DFT results

crystal & symmetry & case & method & electron effective mass m* [m_0] \\
\hline
Tl2PdF3Br & Amm2 & +4.5% shear strain between [001] and [100] & DFT-HSE06 & 0.83 \\